Simulation summary

GAM predicts that HgBe4S5 (space group I-4m2) (-3% strain along the [110] axis, no transverse cell relaxation) has a calculated minimum vertical band gap of 2.461 eV.